Computed values

compound, symmetry, case, method, remark, result
reaction [Zr(OH)4(H2O)2] + C6H6O3 ⇌ [Zr(C6H5O3)(OH)3(H2O)] + 2 H2O in aqueous solution, -, "ligand, in any protonation state: maltolate", ωB97M-V/C-PCM//B3LYP-D4 with no outer waters, "not checked against measurements, and ωB97M-V/SMD's mean absolute error on binding constants is 9.3 log units", log10 of the equilibrium constant at 25 °C 8.7
bimolecular gas-phase exchange GeH2(CH2CH3)2 + Zn(C2H5)2 → GeH(CH2CH3)3 + ZnH(C2H5), -, -, transition-state theory with Eckart tunneling on ωB97M-V//ωB97X-D3(BJ), not checked against measurements, "log10 of the reaction probability per collision (100 °C, high-pressure limit) -25.2; log10 of the reaction probability per collision (200 °C, high-pressure limit) -21.4; log10 of the reaction probability per collision (300 °C, high-pressure limit) -18.8; log10 of the reaction probability per collision (400 °C, high-pressure limit) -17.0"
SiHI2 adsorbed on Ni/Si-terminated NiSi(111) precovered with 1.9 dmap per nm², -, "1.54 nm² cell, dmap: 1-dimethylamino-2-propoxide", r2SCAN+rVV10//rev-vdW-DF2, the same calculation in rev-vdW-DF2 missed its lab check on clean surfaces; an adsorbed state may be short-lived; the layer has a lower arrangement that the search missed; the clean surface's cell may differ in width, change in adsorption energy from the clean surface (positive if weaker) -0.10 eV
monoclinic HfO2, P2_1/c, "Si substituting for Hf paired with W substituting for Hf, net spin 1 μB at charge +1 and 2 μB at charge 0, in a metastable form at charge 0", DD-r2SCAN, such values missed their lab check, vertical emission energy if radiative (electron capture at charge +1) 1.22 eV; vertical photoionization energy (electron release from charge 0) 3.28 eV
Ta monomer on bare TiC(100), -, -, r2SCAN+rVV10, -, distance to the nearest C atom (at its lowest site) 2.00 Å; height above the clean surface's outermost atom (at its lowest site) 1.72 Å; Bader charge (at its lowest site) 0.86 e; magnitude of its Hirshfeld spin moment (at its lowest site) 0.00 μB
Si3H8 adsorbed on Co/Si-terminated CoSi(100) precovered with 1.3 iPr-amd per nm², -, "1.56 nm² cell, iPr-amd: N,N'-diisopropylacetamidinate", r2SCAN+rVV10//rev-vdW-DF2, the same calculation in rev-vdW-DF2 missed its lab check on clean surfaces; an adsorbate has partly split; an adsorbed state may be short-lived; it may split as it lands; the slab's lower magnetic state isn't used; the clean surface's cell may differ in width, change in adsorption energy from the clean surface (positive if weaker) 0.28 eV
perovskite (SrZrO3)_8 cell with 1 O missing and Sr occupying 1 of the Zr positions, -, "lowest arrangement found, stress-free, space group P1, pseudocubic axes a ≤ b ≤ c", LDA, the same calculation in PBEsol on the r2SCAN+rVV10 structure missed its lab check, optical permittivity along a 4.49; optical permittivity along b 4.49; optical permittivity along c 4.45
trivalent Si center back-bonded to two Si atoms and one O atom near the Si(001)/HfO2 interface, -, "0.4 Å into the Si from interface 1, the upper (001) face of Si against HfO2, total charge 0, reaction: Si• + HCl → Si-Cl + H", HISS, one path at one site in one model; an end point may not be fully relaxed; not checked against measurements, reaction energy from separated reactants to separated products 0.62 eV
gaseous Ru(CO)(CNMe), -, name: carbonyl(methyl isocyanide)ruthenium, binary-encounter-Bethe (BEB) theory on G0W0 levels//ωB97X-D3(BJ), not checked against measurements; a ground state's spin is unsure, total electron-impact ionization cross section at 8 eV 0.524 Å²; total electron-impact ionization cross section at 10 eV 1.85 Å²; total electron-impact ionization cross section at 12 eV 3.11 Å²; total electron-impact ionization cross section at 15 eV 5.15 Å²; total electron-impact ionization cross section at 20 eV 8.87 Å²; total electron-impact ionization cross section at 30 eV 13.9 Å²
interstitial H in amorphous In2O3 (in cells of 150 atoms), -, -, DD-PBE0, "a learned potential made the glass; not checked against measurements; some of its traps are shallow in r2SCAN, and may ionise in a larger cell", "standard deviation over samples of the transition level (+1/-1, between each charge's most stable site) 0.26 eV"
4H-SiC, P6_3mc, "S substituting for C paired with vanadium substituting for Si, 4H polytype, charge +1, spin 1, on the quasi-cubic site of C and the quasi-cubic site of Si, about C3v symmetry", HSE, -, net spin on all the C atoms 0.06 electrons; net spin on all the S atoms 0.03 electrons; net spin on all the Si atoms 0.12 electrons; net spin on all the V atoms 1.79 electrons
Co, Fm-3m, "adsorbed atomic N on the (111) surface, unreconstructed, with the B step (close-packed, with a triangular microfacet), on the vicinal (332) surface with terraces 11.3 Å wide, one N per 7.3 Å of step", GGA-PBEsol, the same calculation in r2SCAN+rVV10 missed its lab check, "binding energy to the step (from its best terrace site to its best step site, positive if it gathers at steps) 0.11 eV; change in the step energy per length (on moving the N from the terrace to the step) -15 meV/Å; log10 of the ratio of its best step site's occupancy to its best terrace site's (dilute Boltzmann estimate at 25 °C) 1.9; log10 of the ratio of its best step site's occupancy to its best terrace site's (dilute Boltzmann estimate at 200 °C) 1.2; log10 of the ratio of its best step site's occupancy to its best terrace site's (dilute Boltzmann estimate at 400 °C) 0.8"
B atom dissolved interstitially in amorphous NbN, -, "relaxed from the largest voids, mean over sites", r²SCAN, this method missed its lab check; a learned potential made the glass; single hops understate the barrier to diffusion, barrier of the easiest single hop 1.26 eV; solution energy at the easiest hop's saddle (against bulk B) 1.59 eV
amorphous gallium zinc oxide with an atomic Ga:Zn ratio of 5:1, -, "Ga atom (with a share of the trapped electrons; neighbours O at 1.90, 1.91 and 1.97 Å; nearest metal Zn at 2.46 Å; 2.39 Å from the defect) at interstitial H (charge -1; as a hydroxyl; nearest metals Ga at 2.4 Å, Ga at 2.5 Å, Zn at 2.8 Å, Ga at 2.9 Å and Ga at 3.0 Å)", r²SCAN, such values missed their lab check; a learned potential made the glass; metals trap two of the electrons; includes a lasting rearrangement of the glass, quadrupole coupling C_Q of ⁷¹Ga -30.3 MHz; field-gradient asymmetry η 0.32
amorphous In-Zn oxide (In:Zn = 5:1), -, "O atom (neighbours Zn at 1.90 Å (which has 4 O), In at 2.09 Å (6 O), In at 2.22 Å (6 O)), defect-free, quenched sample 6, 1 eV broadening, energy scale calibrated to ZnO's measured peak", r2SCAN with half a core hole, not checked against measurements; a learned potential made the glass, peak cross-section of the O K-edge absorption (1st of 3 peaks) 0.73 Mb; peak cross-section of the O K-edge absorption (2nd of 3 peaks) 0.92 Mb; peak cross-section of the O K-edge absorption (3rd of 3 peaks) 1.00 Mb
Mo(CH2CHCH2)4* → Mo(CH2CHCH2)3* + CH2CHCH2* on NH-precovered Mo(110) (9.1 NH/nm²), -, 1.75 nm² cell, rev-vdW-DF2, the layer has a lower arrangement that the search missed, Mo-C distance in the transition state (breaking bond) 2.72 Å; magnitude of the transition state's imaginary frequency (rigid slab) 359 cm-1; net Bader charge on the adsorbate in the transition state -1.66 e; zero-point correction to the forward barrier -0.02 eV